Computed values

- α-cristobalite SiO2(101) with a single-silanol density of 4.9 nm⁻², band of the symmetric Mo-Cl stretch of Cl bonded to Mo (mixed with the Mo-S stretch of SH bonded to Mo; one mode per cell) at the reacting site after the step O-MoCl4* + H2S → O-MoCl3(SH)* + HCl (earlier: MoCl5 binds at O-H and loses Cl as HCl), supercell cross-section 1.6 nm²: r2SCAN+rVV10 (remark: not checked against measurements; the product may have lower forms) infrared band strength per cell for out-of-plane polarisation 15 km/mol
- hydroxylated m-HfO2(-111) with terminal and bridging OH coverages of 2.3 and 2.3 nm⁻², F atom (bonded to C, and to Hf of the surface) of intact adsorbed CH3F, 0.76 nm⁻² coverage: r2SCAN+rVV10 bond distance R(F–C) 1.43 angstrom, r(F_ads–Hf_surf) 2.33 angstrom, vertical offset Δz from the highest non-H atom of the pre-adsorption surface 0.5 angstrom
- hydroxylated wurtzite ZnO(10-10) bearing terminal OH, bridging OH and H2O at 3.0, 3.0 and 3.0 per nm² respectively, surface O atom (bonded to H and Zn, and to Al of the adsorbate; donating an H bond to O; 0.1 Å above the adsorbate-free surface's top heavy atom) beside the adsorbed product of the step O-H* + AlCl3 → O-AlCl2* + HCl, 0.75 nm⁻² coverage: HSE06 ΔSCF on r2SCAN+rVV10 geometries (remark: its lab check passed, but had no case like this; the product may have lower forms) binding energy Eb of the oxygen 1s level with respect to the vacuum level of the surface without adsorbates (calibrated to one measured line) 536.35 eV, O 1s relative binding energy (substrate line set to zero) 1.40 eV
- cubic Y2O3 in Ia-3, substitutional iron on the yttrium site, Y site in a shell of 6 O, mean radius 2.28 Å, charge states -1 and -2 with net moments of 4 μB and 3 μB respectively, the -1 state being metastable: HSE06 (remark: the host also self-traps holes; such energies were too low in their lab check) vertical emission energy for radiative hole capture at charge state -2 3.85 eV
- zinc-blende phase of Al0.75Sc0.25N in which titanium substitutes for 8.33% of the cations and carbon for 8.33% of the anions, zero external stress, random alloy modelled by one Al32Sc12Ti4C4N44 SQS: LDA (remark: not checked against measurements) relative energy with respect to the wurtzite phase 118.0 meV per formula unit
- NH2/H-terminated Si(100)-(2×1) (one of each per dimer, all NH2 on the same side of the dimer row), band of the umbrella of CH3 bonded to N (3 modes per cell) at the reacting site after the step N-H* + Hf(NEtMe)4 → N-Hf(NEtMe)3* + HNEtMe, supercell cross-section 1.2 nm²: r2SCAN+rVV10 (remark: not checked against measurements; the product may have lower forms) infrared band strength per cell for out-of-plane polarisation 1.0 km/mol
- reaction Rh(CH2CHCHCH2)(Cp)* → Rh(CH2CHCHCH2)* + (Cp)* on Rh(100): harmonic transition-state theory on optB88-vdW//rev-vdW-DF2 (remark: the same calculation in rev-vdW-DF2 missed its lab check on barriers; an adsorbate's ring lies on the surface, and has nearly left its metal; it probably has a faster way to split) log10 of the forward rate constant in s⁻¹ at 200 °C 5.9, log10 of the forward rate constant in s⁻¹ at 300 °C 7.1, log10 of the forward rate constant in s⁻¹ at 400 °C 8.0
- a-In-Zn-O (cation ratio In:Zn = 1:2), In atom (with a share of the trapped electrons; neighbours O at 2.11, 2.16 and 2.39 Å; nearest metal In at 3.10 Å; 3.88 Å from the defect) at an O vacancy holding one H (charge -1; as H on metal; the missing O was bonded to 2 In and 2 Zn; nearest metals Zn at 1.9 Å, In at 2.1 Å, Zn at 2.4 Å, In at 2.5 Å and Zn at 2.9 Å): r²SCAN (remark: such values missed their lab check, which had only other elements; a learned potential made the glass; it may ionize in a larger cell; metals trap two of the electrons, and in HSE06 such forms are almost never as stable as charge +1; includes a lasting rearrangement of the glass) quadrupole coupling constant C_Q of ¹¹⁵In 318 MHz, asymmetry parameter of the nuclear quadrupole interaction 0.67